First-principles data

At the DFT (PBE) level, NiAs-type PtSb (P63/mmc) shows a density of states within about 0.4 eV of the Fermi level of 0.489 states/eV per atom.